Q: What does rev-vdW-DF2//r²SCAN+rVV10 give for a full inhibitor layer of hexafluoroacetylacetone (enol) (bound by Hhfac + NH2* → C5HO2F6* + NH3) on a-Si3N4 with 4.3 NH2/nm² and 4.3 NH/nm² (1.16 nm² cell, 1.7 molecules per nm²) (remark: r2SCAN+rVV10 missed its lab check on layers' densities and losses; one patch of a glass that a learned potential made; the slab has a lower form)?
A: The reaction energy per molecule, averaged over the layer is -0.56 eV and the reaction energy of putting back the most weakly held molecule is -0.54 eV.